At the r2SCAN level, monoclinic Fe2Pt3Ni4 in C2/m shows a total magnetic moment per atom of 1.2 Bohr magnetons per atom.
According to N12-SX, antimony replacing selenium in a sheet of Mg2SeI2 (1 in 7) has a VBM depth below vacuum of 6.0 eV.
According to LDA, monoclinic Cd2ZnS2Te(010) in Cm (6.2 Å film) has an electron affinity of 4.1 eV.
At the HSE06 level, the (100) surface plane of tetragonal GdVO4 (gadolinium vanadate) in I41/amd (3.6 Å film) shows a calculated bandgap of 4.8 eV.
At the r2SCAN level, a neutral Mo-on-Zr antisite in Zr2MoGe6 in C222 (36-atom cell, from the pure elements) shows an E_form of 1.7 eV.
At the PBEsol level, HgZn2SSe2 in Cm (remark: without LO-TO splitting) shows a highest phonon wavenumber at q = 0 (without LO–TO splitting) of 299 cm^-1.
At the OFR2 level, rhombohedral Sr2Ir3Rh in R-3m shows a mean atomic volume of 19 Å3/atom.
At the PBEsol+DMFT level, monoclinic NbAu5 in P2/m shows a largest lasting magnetic moment of any d shell in the paramagnetic regime of 0.640 μB, a largest instantaneous d-electron local moment of 1.902 μB and an effective mass enhancement of 1.338.
At the LDA level, tetragonal PdPb2(100) in I4/mcm (17.2 Å film) (remark: doubtful: it includes the strain energy of another functional's geometry) shows an E_surf of 0.8 J m⁻².
At the BEEF-vdW level, tetragonal Co4PdAl5(101) in P4/mmm (8.3 Å film) shows an average DOS within approximately ±0.2 eV of the Fermi level of 0.589 states/eV per atom, a degree of spin polarisation around EF of -8.91 % and a maximum atom-resolved spin moment of 1.478 μB.
According to PBEsol, orthorhombic SrCu3O4 in Cmmm (remark: doubtful: the moment doesn't fit the electron count, so bands are partly filled on this k-mesh) has an average DOS within approximately ±0.4 eV of the Fermi level of 0.333 states/eV per atom, a degree of spin polarisation around EF of 4.02 % and a maximum atom-resolved spin moment of 0.189 μB.
According to r2SCAN, monoclinic GeSiCSn in Cm has an average DOS within approximately ±0.4 eV of the Fermi level of 0.034 states/eV per atom.
According to SG4, Ta substituting for Ca (8-fold site) in Ca3Ir2Si4 in C2/m (1 in 9) (remark: doubtful: it includes the strain energy of another functional's geometry) has a substitution energy of 1.8 eV.
According to HSE06, monoclinic In3GaSbAs3 in Pm has a mh* (harmonic average over directions) of 0.428 m_0.
At the r2SCAN+D3(BJ) level, monoclinic Bi5SbTe8S in Cm shows a ΔEf of -0.3 eV atom⁻¹.
According to LDA, rhombohedral V4Mo3 in R-3m has an average DOS within approximately ±0.4 eV of the Fermi level of 0.957 states/eV per atom.